LuOs2 in P63/mmc by r2SCAN -> lattice parameter a 5.243 angstrom, unit-cell parameter c 8.712 angstrom [observed: a = 5.254, c = 8.661 Å (C14)]